First-principles data

trigonal ordered Hf0.5Zr0.5SeTe in P-3m1 ((0001) biaxial strain, ε = -1%) was studied in vdW-DF-cx, where its calculated band gap equals 0.00 eV.
Within HSE, orthorhombic B4PAsSb2 in Amm2 (at p = 1 GPa) is found to have a calculated band gap of 1.28 eV.